DFT results

| formula | space group | method | remark | result |
|---|---|---|---|---|
| CaAu2Sn2 | P21/m | TPSS | doubtful | density of states within about 0.2 eV of the Fermi level 0.322 states/eV per atom |
| NaIrTe2 | P63/mmc | PBEsol | doubtful: two programs disagree under PBEsol | energy of formation -0.41 eV/atom |
| BaCaSn | Pnma | HSE06 | - | energy of formation -0.77 eV/atom |
| Zr3MnO | Pm-3m | AM05 | - | volume 16.8 Å³/atom |